First-principles data

compound  system  theory  remark  energy referenced to the polar Pca21 film [meV per formula unit]
Ti:ZrO2 in the antipolar Pbca phase, 6.25 cation% Ti  Zr30Ti2O64 SQS supercell, one configuration, matched to the polar phase's (111) plane at +3% biaxial strain, own lowest-energy orientation  HSE06 on r²SCAN+rVV10 geometries  not checked against measurements; the polar phase is strongly distorted  46.9
magnesium-doped tetragonal Hf0.5Zr0.5O2 (space group P42/nmc) with Mg on 3.12% of its cation sites and compensating vacancies on 1.56% of its O sites  Zr16Hf15MgO63 SQS supercell, one configuration, matched to the polar phase's (111) plane at 0% biaxial strain, own lowest-energy orientation  LDA  the same calculation in r2SCAN+rVV10 missed its lab check  24.3
calcium-doped tetragonal HfO2 (space group P42/nmc) with Ca on 3.12% of its cation sites and compensating vacancies on 1.56% of its O sites  Hf31CaO63 SQS supercell, one configuration, matched to the polar phase's (111) plane at -2% biaxial strain, own lowest-energy orientation  HSE06 on r²SCAN+rVV10 geometries  the same calculation in r2SCAN+rVV10 missed its lab check; the tetragonal cell is distorted, and is tetragonal only on average  2.8
tetragonal (P42/nmc) ZrO2 with Ce on 6.25% of the cation sites  clamped to the polar phase's (001) plane at -1% biaxial strain, in its own lowest orientation, one quasi-random Zr30Ce2O64 cell  r2SCAN  the same calculation in r2SCAN+rVV10 missed its lab check  19.5
tetragonal (P42/nmc) ZrO2  clamped to the polar phase's (001) plane at +1% biaxial strain, in its own lowest orientation  RPA@r²SCAN on r²SCAN+rVV10 geometries  the same calculation in r2SCAN+rVV10 missed its lab check  41.8
Ca-doped m-Hf0.5Zr0.5O2 (P21/c), 3.12 cat% Ca, with 1.56% compensating O vacancies  Zr16Hf15CaO63 SQS supercell, one configuration, matched to the polar phase's (111) plane at +3% biaxial strain, own lowest-energy orientation  PBEsol  not checked against measurements  -49.3
Pbcn HfO2  epitaxially strained to the (001) plane of the polar phase at -2% biaxial strain, in its own lowest-energy orientation  LDA  not checked against measurements  86.8
monoclinic (P21/c) ZrO2 with Y on 6.25% of the cation sites and Ta on 6.25% of the cation sites  clamped to the polar phase's (001) plane at -2% biaxial strain, in its own lowest orientation, one quasi-random Zr28Y2Ta2O64 cell  r²SCAN+rVV10  not checked against measurements  -20.1